| formula | space group | case | method | remark | substitution energy [eV] |
|---|---|---|---|---|---|
| fcc neptunium dihydride | - | Ti-on-Np substitution (Ti_Np), 1 out of 8 | PBEsol | not the ground state | -1.25 |
| ordered Ge₀.₄Si₀.₆ | I4̄m2 | Sn-on-Si substitution (Sn_Si) (site 2 of 3), 1 out of 18 | PET-OMAD-S (machine-learned potential) | - | 0.42 |
| Rb2Na2ThO4 | C2/m | Ca substituting for Na, 1 in 6 | PBEsol | - | -1.43 |
| Ba₄IrO₆ | R3̄c | Pt-on-Ir substitution (Pt_Ir), 1 out of 4 | r2SCAN | - | 0.14 |
| CuAu-type IrNb | - | Sb-on-Nb substitution (Sb_Nb), 1 out of 16 | PBEsol | - | 0.93 |
| silver tricyanomethanide | Ima2 | Cu-on-Ag substitution (Cu_Ag), 1 out of 4 | rVV10 | - | -0.62 |
| MgNZr₆ | P1̄ | Ti-on-Zr substitution (Ti_Zr) (14-fold site), 1 out of 18 | r2SCAN | - | 0.34 |
| Cu₃SbSe₄ | I4̄2m | Zr-on-Sb substitution (Zr_Sb), 1 out of 4 | r2SCAN+SOC | doubtful: it includes the strain energy of another functional's geometry | -3.18 |
| 1T-silicon ditelluride | P3̄m1 | Nb-on-Si substitution (Nb_Si), 1 out of 18 | optB88-vdW | - | -1.31 |
| Au₂PtZn | P4mm | Al-on-Zn substitution (Al_Zn), 1 out of 8 | r2SCAN | - | -0.98 |
| ordered In₀.₈₇₅Al₀.₁₂₅As | I4̄m2 | Sn-on-In substitution (Sn_In) (site 2 of 2), 1 out of 14 | HSE06 | doubtful: it includes the strain energy of another functional's geometry | 1.24 |
| Bi₂O₉Si₃ | P6₃/m | Ag-on-Bi substitution (Ag_Bi), 1 out of 4 | rev-vdW-DF2 | doubtful: it includes the strain energy of another functional's geometry | 5.53 |
| Au₇Ca₃Pd₂ | C2/m | Zr-on-Ca substitution (Zr_Ca) (20-fold site), 1 out of 9 | PET-OMAD-S (machine-learned potential) | - | 1.58 |
| PtRu | C2/m | Zn-on-Pt substitution (Zn_Pt), 1 out of 18 | SevenNet-0 (machine-learned potential) | - | -0.95 |
| pyrochlore O₇V₂Y₂ | - | Ru-on-vanadium substitution (Ru_V), 1 out of 8 | r2SCAN | - | 4.48 |
| Eu₃Pt₂ | R3̄ | Sr-on-Eu substitution (Sr_Eu) (10-fold site), 1 out of 18 | r2SCAN | - | 0.43 |
| BiTeO4 | P1 | Sb substituting for Te (3-fold site), 1 in 8 | HSE06 | - | 0.33 |
| stannite CdCu$_2$SiTe$_4$ | I$\bar{4}$2m, tetragonal | substitutional B impurity at the Cu site, 1 in every 8 substituted | HSE06 | doubtful: it includes the strain energy of another functional's geometry | 4.71 |
| nickel monoboride | C2/c | Al-on-B substitution (Al_B), 1 out of 16 | PBEsol | - | 1.69 |
| YbAgBi | P63mc | In substituting for Bi, 1 in 12 | r2SCAN | - | 0.15 |
| ordered Sn₀.₅Ge₀.₂₅Si₀.₂₅ | I2₁2₁2₁ | P-on-Sn substitution (P_Sn) (next to 2 Ge and 2 Sn), 1 out of 16 | r2SCAN+SOC | doubtful: it includes the strain energy of another functional's geometry | 0.51 |
| AuCu4Sn3 | Pmm2 | Zn substituting for Au, 1 in 4 | PBEsol | - | -0.04 |
| Ba2Ga3Sn5 | C222 | Al substituting for Sn (site 1 of 4), 1 in 15 | optB88-vdW | doubtful: it includes the strain energy of another functional's geometry | -0.04 |
| tetradymite-type Sb₂SeTe₂ | - | Fe-on-Sb substitution (Fe_Sb), 1 out of 14 | HSE06 | doubtful: it includes the strain energy of another functional's geometry | -0.22 |